DFT results

* amorphous In-Ga-Zn oxide (In:Ga:Zn = 3:2:1), O atom (bonded to 2 In, 1 Ga and 1 Zn; 3.15 Å from the defect) at an O vacancy (charge 0; the missing O was bonded to 2 In and 2 Ga; nearest metals Ga at 1.7 Å, Ga at 1.8 Å, In at 2.0 Å, In at 2.4 Å and In at 3.5 Å): DFT-r2SCAN (remark: such values missed their lab check; a learned potential made the glass; includes a lasting rearrangement of the glass) C_Q(¹⁷O) 2.77 MHz, quadrupolar asymmetry 0.74
* amorphous Ga-Zn oxide (Ga:Zn = 2:1), O atom (bonded to 3 Ga; to 3 Ga and 1 Zn without the defect; 3.05 Å from the defect) at an O vacancy holding one H (charge -1; as H on metal; the missing O was bonded to 2 Ga and 1 Zn; nearest metals Ga at 1.7 Å, Zn at 2.0 Å, Ga at 2.5 Å, Zn at 3.0 Å and Ga at 3.1 Å): HSE06 on r2SCAN geometries (remark: such values missed their lab check; a learned potential made the glass; metals trap two of the electrons) C_Q(¹⁷O) 4.90 MHz
* amorphous In-Ga-Zn oxide (In:Ga:Zn = 1:4:1), O atom (bonded to 3 Ga and 1 Zn; 2.46 Å from the defect) at an O vacancy (charge 0; the missing O was bonded to 1 In, 1 Ga and 1 Zn; nearest metals Ga at 1.5 Å, In at 1.6 Å, Zn at 2.2 Å, Ga at 3.3 Å and Ga at 3.6 Å): DFT-r2SCAN (remark: such values missed their lab check; a learned potential made the glass; the sign means little, as η is near 1) C_Q(¹⁷O) -2.44 MHz, quadrupolar asymmetry 0.98
* amorphous In-Zn mixed oxide with a molar In-to-Zn ratio of 1:5, O atom (bonded to 1 In and 3 Zn; 2.85 Å from the defect) at an O vacancy (charge 0; the missing O was bonded to 4 Zn; nearest metals Zn at 1.7 Å, Zn at 1.8 Å, Zn at 1.9 Å, Zn at 2.1 Å and Zn at 3.2 Å): HSE06 on r2SCAN geometries (remark: such values missed their lab check; a learned potential made the glass; it may ionize in a larger cell) C_Q(¹⁷O) -2.08 MHz
* amorphous Ga-Zn mixed oxide with a molar Ga-to-Zn ratio of 1:1, O atom (bonded to 4 Zn; 3.75 Å from the defect) at an O vacancy (charge 0; the missing O was bonded to 3 Ga; nearest metals Ga at 1.5 Å, Ga at 1.9 Å, Ga at 2.1 Å, Zn at 3.2 Å and Zn at 3.6 Å): LAK on r2SCAN geometries (remark: such values missed their lab check; a learned potential made the glass; includes a lasting rearrangement of the glass) C_Q(¹⁷O) 2.43 MHz
* amorphous In-Ga mixed oxide with a molar In-to-Ga ratio of 1:5, O atom (bonded to 1 In and 2 Ga; 3.60 Å from the defect) at an O vacancy with one H 2.9 Å away (charge -1; as H on metal; the missing O was bonded to 4 Ga; the metals nearest to the vacant site are Ga at 1.4 Å, Ga at 1.5 Å, Ga at 2.4 Å, Ga at 3.5 Å and Ga at 3.8 Å): DFT-r2SCAN (remark: such values missed their lab check; a learned potential made the glass; metals trap two of the electrons, and in HSE06 such forms are almost never as stable as charge +1) C_Q(¹⁷O) 5.74 MHz, quadrupolar asymmetry 0.48
* a-In–Ga–Zn–O with cation ratio In:Ga:Zn = 2:3:1, O atom (bonded to 3 Ga; 3.10 Å from the defect) at an O vacancy holding two H (charge +2; as one H on metal and a hydroxyl; the missing O was bonded to 1 In and 2 Ga; nearest metals Ga at 1.8 Å, In at 2.2 Å, Ga at 2.5 Å, Ga at 3.4 Å and Ga at 3.8 Å): DFT-r2SCAN (remark: such values missed their lab check; a learned potential made the glass) C_Q(¹⁷O) 5.44 MHz, quadrupolar asymmetry 0.52
* amorphous In-Zn oxide (In:Zn = 5:1), O atom (bonded to 4 In; 2.60 Å from the defect) at an O vacancy with one H 2.8 Å away (charge -1; as H on metal; the missing O was bonded to 3 In; the metals nearest to the vacant site are In at 1.5 Å, In at 1.9 Å, In at 2.3 Å, In at 2.8 Å and In at 3.4 Å): LAK on r2SCAN geometries (remark: such values missed their lab check; a learned potential made the glass; metals trap two of the electrons, and in HSE06 such forms are almost never as stable as charge +1) C_Q(¹⁷O) 2.25 MHz
* a-In–Ga–Zn–O with cation ratio In:Ga:Zn = 2:1:3, O atom (bonded to 2 Ga and 2 Zn; 3.06 Å from the defect) at interstitial H (charge -1; as H on metal; nearest metals Ga at 1.6 Å, In at 1.9 Å, Zn at 2.7 Å, Zn at 3.0 Å and Ga at 3.2 Å): HSE06 on r2SCAN geometries (remark: such values missed their lab check; a learned potential made the glass; usually not the lowest form at this charge) C_Q(¹⁷O) -2.73 MHz
* amorphous In-Ga mixed oxide with a molar In-to-Ga ratio of 1:2, O atom (bonded to 1 In and 2 Ga; 3.94 Å from the defect) at an O vacancy holding two H (charge 0; as two H on metals; the missing O was bonded to 1 In and 2 Ga; nearest metals Ga at 2.0 Å, Ga at 2.2 Å, In at 2.3 Å, Ga at 2.8 Å and Ga at 3.5 Å): HSE06 on r2SCAN geometries (remark: such values missed their lab check; a learned potential made the glass) C_Q(¹⁷O) 4.50 MHz
* amorphous In-Ga mixed oxide with a molar In-to-Ga ratio of 2:1, O atom (bonded to 2 In and 1 Ga; 3.51 Å from the defect) at an O vacancy (charge +2; the missing O was bonded to 3 In; nearest metals In at 1.8 Å, In at 2.1 Å, In at 2.5 Å, In at 3.3 Å and Ga at 3.3 Å): LAK on r2SCAN geometries (remark: such values missed their lab check; a learned potential made the glass; includes a lasting rearrangement of the glass) C_Q(¹⁷O) 3.86 MHz
* amorphous In-Zn mixed oxide with a molar In-to-Zn ratio of 2:1, O atom (bonded to 4 In; 3.45 Å from the defect) at an O vacancy with one H 3.1 Å away (charge -1; as H on metal; the missing O was bonded to 3 In; the metals nearest to the vacant site are In at 1.5 Å, In at 2.1 Å, In at 2.4 Å, Zn at 2.4 Å and In at 3.6 Å): DFT-r2SCAN (remark: such values missed their lab check; a learned potential made the glass; it may ionize in a larger cell; metals trap two of the electrons, and in HSE06 such forms are almost never as stable as charge +1; includes a lasting rearrangement of the glass) C_Q(¹⁷O) -1.69 MHz, quadrupolar asymmetry 0.69
* amorphous Ga-Zn mixed oxide with a molar Ga-to-Zn ratio of 1:2, O atom (bonded to 4 Zn; 2.70 Å from the defect) at an O vacancy holding one H (charge -1; as H on metal; the missing O was bonded to 1 Ga and 3 Zn; nearest metals Ga at 1.8 Å, Zn at 2.1 Å, Zn at 2.2 Å, Zn at 2.8 Å and Zn at 3.2 Å): DFT-r2SCAN (remark: such values missed their lab check; a learned potential made the glass; metals trap two of the electrons, and in HSE06 such forms are almost never as stable as charge +1) C_Q(¹⁷O) -2.62 MHz, quadrupolar asymmetry 0.69
* amorphous Ga-Zn mixed oxide with a molar Ga-to-Zn ratio of 1:5, O atom (bonded to 1 Ga and 3 Zn; 2.95 Å from the defect) at interstitial H (charge +1; as a hydroxyl; nearest metals Zn at 2.3 Å, Zn at 2.3 Å, Zn at 2.5 Å, Zn at 2.6 Å and Zn at 2.6 Å): HSE06 on r2SCAN geometries (remark: such values missed their lab check; a learned potential made the glass) C_Q(¹⁷O) 4.13 MHz